{"compound": "amorphous In-Zn oxide (In:Zn = 1:5)", "system": "In atom (with a share of the trapped electrons; neighbours O at 2.08, 2.16 and 2.24 Å; nearest metal Zn at 2.68 Å; 1.25 Å from the defect) at an O vacancy (charge 0; the missing O was bonded to 2 In and 2 Zn; nearest metals In at 1.2 Å, Zn at 2.0 Å, In at 2.5 Å, Zn at 2.7 Å and Zn at 3.6 Å)", "method": "DFT-r2SCAN", "remark": "not checked against measurements; a learned potential made the glass; with the core hole its sign may differ", "initial-state In 1s core-level shift (CLS) from the mean In binding energy in the defect-free film [eV]": 0.31, "defect-induced initial-state shift in the In 1s binding energy of the same atom [eV]": 0.08}
{"compound": "otherwise H-passivated (111) surface of Si", "system": "band of the Si-B stretch of BH2 bonded to Si (one mode per cell) at the reacting site after the step BH3(g) → BH2* + H* (at two neighbouring top atoms (bare Si and bare Si)), A_cell = 1.2 nm²", "method": "r2SCAN+rVV10", "remark": "the product may have lower forms", "harmonic wavenumber [1/cm]": 657, "harmonic frequency of the deuterated isotopologue (D replacing H) [1/cm]": 613}
{"compound": "zinc blende AlN with Ga on 8.33% of the cation sites and Gd on 8.33% of the cation sites", "system": "stress-free, one quasi-random Al40Ga4Gd4N48 cell", "method": "r2SCAN+rVV10", "effective coordination number of aluminum": 4.0, "mean bond length at Al sites [Å]": 1.901, "effective coordination number of gadolinium": 4.0, "mean bond length at Gd sites [Å]": 2.210, "effective coordination number of gallium": 4.0, "mean bond length at Ga sites [Å]": 1.961}
{"compound": "the gas-phase reaction LaCp2(nPr) → LaCp2 + nPr", "method": "a collision-limit estimate on r2SCAN-D4//PBE0-D3(BJ)", "remark": "not checked against measurements", "log10 of the upper limit to the high-pressure-limit rate constant (s⁻¹) at 200 °C": -5.8, "log10 of the upper limit to the high-pressure-limit rate constant (s⁻¹) at 300 °C": -1.2, "log10 of the upper limit to the high-pressure-limit rate constant (s⁻¹) at 400 °C": 2.0}
{"compound": "4H-CSi", "system": "F–Ga complex (F_C–Ga_Si), 4H polytype, charge 0, on the Si site with 4 C at 1.89 to 1.90 Å and the C site with 4 Si at 1.89 Å, atom: C with 3 Si at 1.85 to 1.87 Å and 1 Ga at 1.95 Å, 2.0 Å from the defect", "method": "HSE06 ΔSCF on r2SCAN geometries", "remark": "such values missed their lab check", "C 1s binding energy shift with respect to the corresponding site in the pristine bulk [eV]": -0.21, "C 1s BE shift referenced to the mean over C sites in the pristine host [eV]": -0.23}
{"compound": "Cl solute atom at the Σ9 (221) symmetric tilt grain boundary about the [11̄0] axis in body-centred cubic W", "system": "area per solute atom of 0.90 nm²", "method": "DFT-r2SCAN", "remark": "only its sign was checked against measurements", "Rice-Wang strengthening energy per solute atom (positive = strengthening, negative = embrittling), solute in its most stable site on either fracture surface [eV]": -4.53, "change in ideal work of separation per area, solute in its most stable free-surface site on either side [J m-2]": -0.80}
{"compound": "intermediate 2 of the aqueous Si(NH₂)₂(OH)-NHSiH₃ + OH⁻ reaction (silicon nitride cluster model, Si–N cleavage)", "system": "4 further explicit waters, etchant at 1 mol/L, associative path; at this point: adduct", "method": "ωB97M-V/SMD//B3LYP-D4", "WBI of the Si–N bond to the leaving group": 0.72, "IAO charge on the central Si atom [e]": 1.76, "IAO atomic charge on the departing N atom [e]": -1.19}
{"compound": "4-atom rhodium cluster on the α-cristobalite SiO₂(101) surface functionalized with 4.9 NH₂ groups per nm²", "system": "unreacted with the surface", "method": "rev-vdW-DF2", "remark": "the same calculation in r2SCAN+rVV10 missed its lab check; may include a change of the surface itself; rests on an intact structure that is metastable against reacting with the surface; the surface is metastable, as it has a lower form; the flat form isn't level", "relative energy of the upright or heaped isomer with respect to the flat-lying isomer [eV]": -0.59}